Computed values

Formula  System  Method  Remark  Result
nitrided SiO2 on the (0001) and (000-1) faces of 4H-SiC  Si atom (bonded to 4 O at 1.56 to 1.83 Å; 2.9 Å from the defect's centre; 3.4 Å into the amorphous SiO2 from the interface at the C face (000-1) of 4H-SiC) at an O vacancy (charge +2; 4.3 Å into the amorphous SiO2 from the interface at the C face (000-1) of 4H-SiC) in a stack  r²SCAN ΔSCF on HSE06 geometries  atoms' shifts narrowly missed their lab check; one small model of the interface; atoms move off their sites; a final state kept from drawing electrons into an empty level; the frozen core made Si's shifts 12% too large in test molecules  Si 2p binding energy shift with respect to the same atom without the defect 2.28 eV
HfO2/SiO2 dielectric stack on the (001) surface of Si0.75Ge0.25 constrained in plane to the Si lattice constant  Si atom (bonded to 1 H at 1.47 Å, 2 Si at 2.34 to 2.35 Å and 1 Ge at 2.39 Å; bonded to the added H; 4.6 Å into the Si0.75Ge0.25 from the Si0.75Ge0.25/SiO2 interface at the channel's upper face) at a Si vacancy with added 3 H (charge -1; 3.2 Å into the Si0.75Ge0.25 from the Si0.75Ge0.25/SiO2 interface at the channel's upper face) in a stack  r²SCAN ΔSCF on HSE06 geometries  atoms' shifts narrowly missed their lab check; one small model of the interface; the alloy is an ordered stand-in; the frozen core made Si's shifts 12% too large in test molecules  Si 2p binding energy shift with respect to the same atom without the defect -0.44 eV
coherently strained Si0.5Ge0.5 on (001) silicon  Si atom (bonded to 2 Si at 2.33 to 2.35 Å and 2 Ge at 2.39 to 2.42 Å; 3.9 Å from the defect's centre; 4.8 Å into the Si0.5Ge0.5 from the interface) at a Si vacancy (charge 0; 7.7 Å into the Si0.5Ge0.5 from the interface) in a stack  r²SCAN ΔSCF on HSE06 geometries  atoms' shifts narrowly missed their lab check; one small model of the interface; the frozen core made Si's shifts 12% too large in test molecules  E_B(Si 2p) − ⟨E_B⟩(Si 2p inside defect-free Si0.5Ge0.5) -0.17 eV
SiO2 on Si0.75Ge0.25(110) strained to Si  Si atom (bonded to 3 O at 1.62 to 1.63 Å and 1 Si at 2.55 Å; 1.3 Å from the defect's centre; 5.3 Å into the amorphous SiO2 from the other interface) at an O vacancy (charge 0; 5.5 Å into the amorphous SiO2 from the interface) in a stack  HSE06 ΔSCF  atoms' shifts narrowly missed their lab check; one small model of the interface; the frozen core made Si's shifts 12% too large in test molecules  Si 2p binding energy shift with respect to the same atom without the defect -0.56 eV